Al₃Co₂InNi₂ in I4mm
functional: revPBE
remark: doubtful: it includes the strain energy of another functional's geometry
enthalpy of mixing ΔH_mix from the P4/mmm end members CoNiIn₂ and CoNiAl₂: 53.77 meV/atom